With r2SCAN, we obtain for Zr4CuZn (space group P4/mmm, tetragonal) a mean atomic volume of 19.8 Å3/atom.

Calculations on Ni2ZrSi (space group P63/mmc, hexagonal) with r2SCAN yield an abs. cross section per particle volume (small sphere in water, 400–700 nm) of 11 μm²/μm³ and an abs. cross section per particle volume (small sphere in water, 700–1350 nm) of 6.1 μm²/μm³.